First-principles data

According to HSE06 with spin–orbit coupling, electrons in the conduction band of tetragonal Al$_2$GeS [I$\bar{4}$2d] has a Seebeck coefficient at 900 K (doping 1e+18 per cm³) of -590 μV/K, a Seebeck coefficient at 900 K (doping 1e+19 per cm³) of -393 μV/K, a Seebeck coefficient at 900 K (doping 1e+20 per cm³) of -209 μV/K and a Seebeck coefficient at 900 K (doping 1e+21 per cm³) of -76 μV/K.
According to r2SCAN with spin–orbit coupling, holes in Ag2BeSnTe4 [I-42m] (remark: The undoped crystal's own electrons and holes change the coefficient by 10 μV/K or more up to 10²⁰ per cm³ at 300 K, up to 10²⁰ at 600 K and up to 10²¹ at 900 K, and the second set's often at heavier doping and lower temperature too. Those values, of which some even have their sign reversed, hang on the overlap, and on giving electrons and holes the same relaxation time. r2SCAN can close a real gap) has a Seebeck coefficient at 900 K (doping 1e+18 per cm³) of -9 μV/K, a Seebeck coefficient at 900 K (doping 1e+19 per cm³) of -6 μV/K, a Seebeck coefficient at 900 K (doping 1e+20 per cm³) of 27 μV/K and a Seebeck coefficient at 900 K (doping 1e+21 per cm³) of 104 μV/K.